Compound, Symmetry, Case, Theory, Result
CdZn3O4, P3m1, holes, HSE06 with spin–orbit coupling, max. power factor/τ (T = 300 K) 10 ×10¹⁰ W/(m K² s); max. power factor/τ (T = 600 K) 19 ×10¹⁰ W/(m K² s); max. power factor/τ (T = 900 K) 32 ×10¹⁰ W/(m K² s)
As4 Be1 Mg1 Si2, No. 82, -, r²SCAN, E_above_hull 47 meV atom⁻¹; cohesive energy 3.60 eV/atom; density 3.82 g/cm3
Co1 O6 Sn1 Te1, No. 163, 600 K, r²SCAN+U, 50% thermal conductivity accumulation frequency 70 cm⁻¹; 90% thermal conductivity accumulation frequency 257 cm⁻¹
GaRuO4, P21/c, -, r²SCAN, "u_rms(Ga) along a at 298 K 0.063 Å; root mean square displacement (RMSD) of Ga along the crystallographic b axis at 298 K 0.069 Å; u_rms,∥c(Ga, 298 K) 0.065 Å; u_rms(Ru) along a at 298 K 0.051 Å; root mean square displacement (RMSD) of Ru along the crystallographic b axis at 298 K 0.052 Å; u_rms,∥c(Ru, 298 K) 0.050 Å"